{"compound": "Pt3Mg3ZnSn", "space_group": "Pmm2, #25", "system": "in the Pt3Cd3ZnSn lattice", "method": "DFT (LDA)", "mean distance to the nearest neighbour [Å]": 2.755, "mean distance from the Mg site to its 12 nearest neighbours [Å]": 2.882}